Computed values

According to harmonic transition-state theory on optB88-vdW//rev-vdW-DF2, dissociation of adsorbed TiI4 into TiI3* and I* on Si-terminated C54 TiSi2(111) (remark: the same calculation in rev-vdW-DF2 missed its lab check on barriers; the saddle has no imaginary mode on a rigid slab; the saddle is mainly another motion than the bond's breaking) has a lg(k_fwd/s⁻¹) at 200 °C of 12.0, a lg(k_fwd/s⁻¹) at 300 °C of 12.1, a lg(k_fwd/s⁻¹) at 400 °C of 12.1, a log10 of the reverse rate constant in s⁻¹ at 300 °C, per site at unit coverages of 6.4 and a log10 of the reactive sticking probability at 300 °C of 0.0.
According to harmonic transition-state theory on r2SCAN+rVV10//rev-vdW-DF2, the reaction H2* → 2 H* on Si-terminated tetragonal MoSi2(112) precovered with 12.1 Si per nm² (periodic surface cell of 1.24 square nanometres) (remark: the same calculation in rev-vdW-DF2 missed its lab check on clean surfaces' barriers; the surface itself rearranges; the layer rearranges into a lower form than its reference) has a lg(k_fwd/s⁻¹) at 200 °C of 5.5, a lg(k_fwd/s⁻¹) at 300 °C of 6.2, a lg(k_fwd/s⁻¹) at 400 °C of 6.7, a log10 of the reverse rate constant in s⁻¹ at 300 °C, per site at unit coverages of -4.2 and a log10 of the reactive sticking probability at 300 °C of -5.3.